compound  space group  case  method  surface energy σ [J/m²]
GeB<sub>4</sub>Se<sub>4</sub>  I-4  (001) surface  r²SCAN+rVV10  0.96